DFT results

adsorbed HCl on a bare α-Al₂O₃ (0001) surface, coverage 0.73 per nm², reacted: split into Cl (on Al) and H (on O), 1 Cl-H bond opened
functional: RPBE-D3//r2SCAN+rVV10
remark: not checked against measurements
reactive adsorption energy from the gas (negative if exothermic): -2.14 eV

SiMe3Cl adsorbed on bare β-Ga2O3(010), coverage 0.73 per nm², reacted: split into SiC3H9 (on O) and Cl (on Ga), 1 Si-Cl bond opened
functional: HSE06-D3//r2SCAN+rVV10
remark: not checked against measurements; the surface is metastable, as it has a lower form; other products may be lower
reactive adsorption energy from the gas (negative if exothermic): -2.95 eV

SiMe3Cl adsorbed on W(110), with half a layer of O in threefold hollows (2×1), coverage 0.88 per nm², reacted: split into SiC3H9 (on O) and Cl (on W), 1 Si-Cl bond opened
functional: vdW-DF2
remark: not checked against measurements; other products may be lower
reactive adsorption energy from the gas (negative if exothermic): -1.18 eV

BCl₃ adsorbed on a bare amorphous InGaZnO₄ slab, coverage 0.86 per nm², reacted: split into BCl2 (on O and Zn) and Cl (on Ga), 1 B-Cl bond opened
functional: HSE06-D3//r2SCAN+rVV10
remark: not checked against measurements; one small patch, and a learned potential made the glass; other products may be lower
reactive adsorption energy from the gas (negative if exothermic): -3.36 eV

dried amorphous SiO₂ with strained, exposed Si sites, 1.4 free OH/nm² and adsorbed SiCl₄, coverage 0.69 per nm², reacted: split into SiCl3 (on O) and Cl (on Si), 1 Si-Cl bond opened
functional: HSE06-D3//r2SCAN+rVV10
remark: the same calculation in r2SCAN+rVV10 missed its lab check; one small patch, and a learned potential made the glass; the surface is metastable, as it has a lower form; other products may be lower
reactive adsorption energy from the gas (negative if exothermic): -3.54 eV

Hf(NEt2)4 adsorbed on amorphous HfO2 with 6.7 OH per nm², coverage 0.42 per nm², reacted: HfC16H41N4 (with H from the surface, on O)
functional: ωB97M-V//r2SCAN+rVV10
remark: not checked against measurements; one small patch, and a learned potential made the glass; other products may be lower
reactive adsorption energy from the gas (negative if exothermic): -2.28 eV

GaCl₃/Cu(111), clean surface, coverage 1.14 per nm², reacted: split into GaCl (on Cu) and 2 × Cl (on Cu), 2 Ga-Cl bonds opened
functional: r2SCAN+rVV10
remark: this method missed its lab check; counts from the monomer, though the vapour can be largely dimers
reactive adsorption energy from the gas (negative if exothermic): -2.60 eV

hydroxylated monoclinic ZrO₂(1̄11) (4.5 bridging OH per nm²) with adsorbed SiH₂I₂, coverage 0.75 per nm², reacted: split into SiH2 (on O and Zr), I (on Zr) and I (unbound), 2 I-Si bonds opened
functional: RPBE-D3//r2SCAN+rVV10
remark: not checked against measurements; other products may be lower
reactive adsorption energy from the gas (negative if exothermic): -1.91 eV

C₂H₄ on Si(111) whose top Si atoms each carry one H, coverage 0.87 per nm², reacted: C2H5 (with H from the surface, on Si)
functional: r2SCAN+rVV10
remark: not checked against measurements; other products may be lower
reactive adsorption energy from the gas (negative if exothermic): -1.61 eV

WF₆/Al(111), clean surface, coverage 0.91 per nm², reacted: split into WF5 (on Al) and F (on Al), 1 W-F bond opened
functional: r2SCAN+rVV10
remark: this method missed its lab check; other products may be lower
reactive adsorption energy from the gas (negative if exothermic): -1.57 eV

SiMe3Cl adsorbed on bare anatase TiO2(101), coverage 0.86 per nm², reacted: split into SiC3H9 (on O) and Cl (on Ti), 1 Si-Cl bond opened
functional: ωB97M-V//r2SCAN+rVV10
remark: not checked against measurements; other products may be lower
reactive adsorption energy from the gas (negative if exothermic): -1.34 eV

MoO₂Cl₂/Ru(0001), clean surface, coverage 0.99 per nm², reacted: split into MoO2Cl (on Ru) and Cl (on Ru), 1 Mo-Cl bond opened
functional: r2SCAN+rVV10
remark: this method missed its lab check; other products may be lower
reactive adsorption energy from the gas (negative if exothermic): -4.15 eV

clean RuO₂(110) with adsorbed HCOOH, coverage 0.85 per nm², reacted: split into CHO2 (on Ru) and H (on O), 1 O-H bond opened
functional: rev-vdW-DF2
remark: the same calculation in r2SCAN+rVV10 missed its lab check; other products may be lower
reactive adsorption energy from the gas (negative if exothermic): -2.61 eV

MeSO3H adsorbed on TiN(111), with a full layer of O in the places of the next N, coverage 1.08 per nm², reacted: split into CH3SO3 (on Ti) and H (on O), 1 O-H bond opened
functional: r2SCAN+rVV10
remark: not checked against measurements; an idealized termination; other products may be lower
reactive adsorption energy from the gas (negative if exothermic): -1.65 eV

acetylacetone (enol) adsorbed on bare bixbyite In2O3(111), coverage 0.56 per nm², reacted: split into C5H7O2 (on In) and H (on O), 1 O-H bond opened
functional: ωB97M-V//r2SCAN+rVV10
remark: other products may be lower
reactive adsorption energy from the gas (negative if exothermic): -2.90 eV

Cl₂ on clean Ge(100)-p(2×2) with buckled dimers, coverage 0.78 per nm², reacted: split into 2 × Cl (on Ge), 1 Cl-Cl bond opened
functional: HSE06-D3//r2SCAN+rVV10
remark: the same calculation in r2SCAN+rVV10 missed its lab check
reactive adsorption energy from the gas (negative if exothermic): -4.51 eV